First-principles data

ZnSiTeO6 in P-31c was studied in r2SCAN, where its field gradient Vzz (Zn) equals -0.75 ×10²¹ V/m², its field gradient's asymmetry (Zn) equals 0.00, its quadrupole coupling size (Zn) equals 2.22 MHz, its highest NQR line (Zn) equals 0.666 MHz, its field gradient Vzz (Si) equals 0.59 ×10²¹ V/m² and its field gradient's asymmetry (Si) equals 0.00.
Within r2SCAN, LaScRuGe2 in I-4m2 is found to have a field gradient Vzz (La) of -1.70 ×10²¹ V/m², a field gradient's asymmetry (La) of 0.00, a quadrupole coupling size (La) of 8.45 MHz, a highest NQR line (La) of 1.81 MHz, a field gradient Vzz (Sc) of 1.38 ×10²¹ V/m² and a field gradient's asymmetry (Sc) of 0.00.
Within r2SCAN, ordered Zr2In0.5Al0.5C in P-6m2 is found to have a field gradient Vzz (In) of -26.9 ×10²¹ V/m², a field gradient's asymmetry (In) of 0.00, a quadrupole coupling size (In) of 502 MHz, a highest NQR line (In) of 83.6 MHz, a field gradient Vzz (Al) of -5.42 ×10²¹ V/m² and a field gradient's asymmetry (Al) of 0.00.
Within r2SCAN, Ti2WPd in P4/mmm is found to have a field gradient Vzz (Ti) of 1.29 ×10²¹ V/m², a field gradient's asymmetry (Ti) of 0.00, a quadrupole coupling size (Ti) of 7.68 MHz, a highest NQR line (Ti) of 1.65 MHz, a field gradient Vzz (W) of 24.2 ×10²¹ V/m² and a field gradient's asymmetry (W) of 0.00.
Within r2SCAN, Ti6Bi2N in P-3m1 is found to have a field gradient Vzz (Ti) of 4.73 ×10²¹ V/m², a field gradient's asymmetry (Ti) of 0.91, a quadrupole coupling size (Ti) of 28.3 MHz, a highest NQR line (Ti) of 5.52 MHz, a field gradient Vzz (Bi) of 4.21 ×10²¹ V/m² and a field gradient's asymmetry (Bi) of 0.04.
La2MnNi9 in Cmmm was studied in r2SCAN, where its field gradient Vzz (La) equals 7.25 ×10²¹ V/m², its field gradient's asymmetry (La) equals 0.04, its quadrupole coupling size (La) equals 36.1 MHz, its highest NQR line (La) equals 7.74 MHz, its field gradient Vzz (Mn) equals 7.62 ×10²¹ V/m² and its field gradient's asymmetry (Mn) equals 0.77.
HfMoAl in Imma was studied in r2SCAN, where its field gradient Vzz (Hf) equals -8.19 ×10²¹ V/m², its field gradient's asymmetry (Hf) equals 0.30, its quadrupole coupling size (Hf) equals 667 MHz, its highest NQR line (Hf) equals 142 MHz, its field gradient Vzz (Mo) equals 3.46 ×10²¹ V/m² and its field gradient's asymmetry (Mo) equals 0.14.
RbKH2Cl4 in I422 was studied in r2SCAN, where its field gradient Vzz (Rb) equals 0.65 ×10²¹ V/m², its field gradient's asymmetry (Rb) equals 0.00, its quadrupole coupling size (Rb) equals 2.11 MHz, its highest NQR line (Rb) equals 1.05 MHz, its field gradient Vzz (K) equals 0.27 ×10²¹ V/m² and its field gradient's asymmetry (K) equals 0.00.
Within r2SCAN+rVV10, La3SbAs2 in Immm is found to have a field gradient Vzz (Sb) of -1.84 ×10²¹ V/m², a field gradient's asymmetry (Sb) of 0.29, a quadrupole coupling size (Sb) of 24.1 MHz, a highest NQR line (Sb) of 7.12 MHz, a field gradient Vzz (As) of 1.36 ×10²¹ V/m² and a field gradient's asymmetry (As) of 0.11.
ScFePd6 in Fm-3m was studied in r2SCAN, where its field gradient Vzz (Sc) equals 0.00 ×10²¹ V/m², its field gradient Vzz (Fe) equals 0.00 ×10²¹ V/m², its field gradient Vzz (Pd) equals 7.87 ×10²¹ V/m², its field gradient's asymmetry (Pd) equals 0.76, its quadrupole coupling size (Pd) equals 126 MHz and its highest NQR line (Pd) equals 34.5 MHz.
Within r2SCAN, Sc3Ru2Cu in Cmmm is found to have a field gradient Vzz (Ru) of -4.46 ×10²¹ V/m², a field gradient's asymmetry (Ru) of 0.52, a quadrupole coupling size (Ru) of 49.7 MHz, a highest NQR line (Ru) of 14.2 MHz, a field gradient Vzz (Cu) of 2.39 ×10²¹ V/m² and a field gradient's asymmetry (Cu) of 0.06.
Zr5NiSb9 in P4/n was studied in r2SCAN, where its field gradient Vzz (Ni) equals -3.54 ×10²¹ V/m², its field gradient's asymmetry (Ni) equals 0.00, its quadrupole coupling size (Ni) equals 13.9 MHz and its highest NQR line (Ni) equals 6.93 MHz.
Cs2TlSbBr6 in P2_1/c was studied in r2SCAN+rVV10, where its field gradient Vzz (Cs) equals -2.45 ×10²¹ V/m², its field gradient's asymmetry (Cs) equals 0.92, its quadrupole coupling size (Cs) equals 0.203 MHz, its highest NQR line (Cs) equals 0.040 MHz, its field gradient Vzz (Tl) equals 2.93 ×10²¹ V/m² and its field gradient's asymmetry (Tl) equals 0.55.
Rb2ScGaBr6 in R-3 was studied in r2SCAN+rVV10, where its field gradient Vzz (Rb) equals 1.65 ×10²¹ V/m², its field gradient's asymmetry (Rb) equals 0.00, its quadrupole coupling size (Rb) equals 5.32 MHz, its highest NQR line (Rb) equals 2.66 MHz, its field gradient Vzz (Sc) equals 0.28 ×10²¹ V/m² and its field gradient's asymmetry (Sc) equals 0.00.
Within r2SCAN, Sc3Zn3Al2 in Cmcm is found to have a field gradient Vzz (Al) of 1.44 ×10²¹ V/m², a field gradient's asymmetry (Al) of 0.67, a quadrupole coupling size (Al) of 5.10 MHz and a highest NQR line (Al) of 1.43 MHz.
ZrNi2Ga5 in I4/mmm was studied in r2SCAN, where its field gradient Vzz (Zr) equals -0.35 ×10²¹ V/m², its field gradient's asymmetry (Zr) equals 0.00, its quadrupole coupling size (Zr) equals 1.48 MHz, its highest NQR line (Zr) equals 0.445 MHz, its field gradient Vzz (Ni) equals -0.24 ×10²¹ V/m² and its field gradient's asymmetry (Ni) equals 0.00.